Computed values

| Crystal | Case | Theory | Remark | Result |
|---|---|---|---|---|
| clean (100) surface of TiN | surface Ti atom (bonded to 5 N, and to Se of the adsorbate; 0.1 Å below the adsorbate-free surface's top heavy atom) beside intact adsorbed H2Se, at a coverage of 0.86/nm² | RPBE ΔSCF on r²SCAN+rVV10 geometries | its lab check passed, but had no case like this; its calibration, in a metal, may not carry over | binding energy of the Ti 2p3/2 photoemission line (zero at the Fermi level, calibrated using one measured line) 454.79 eV |
| hydroxylated anatase TiO2(001), with 4.7 terminal OH per nm² | surface Ti atom (bonded to 6 O; 1.5 Å below the adsorbate-free surface's top heavy atom) beside intact adsorbed BuPO3H2, coverage 0.78 per nm² | r²SCAN ΔSCF on r²SCAN+rVV10 geometries | its lab check passed, but had no case like this; the real surface's full reconstruction is left out; its calibration, in a metal, may not carry over; less sure for a transition metal in a compound | binding energy Eb of the titanium 2p3/2 level with respect to the vacuum level of the surface without adsorbates (calibrated to one measured line) 463.06 eV |